Calculations on As at the Si position in 3C-silicon carbide (charge state +1, free-carrier scattering neglected) with PBEsol (partly with r2SCAN force constants) + T-matrix and Boltzmann transport (remark: the same calculation in r2SCAN missed its lab check on dopants that give free carriers; the defect's scattering is probably a little low; may not be converged in the phonon mesh) yield a number density of defects degrading the 300 K lattice thermal conductivity by 10% of 5.8e+18 per cm³ and a number density of defects degrading the 300 K lattice thermal conductivity by 50% of 1.1e+20 per cm³.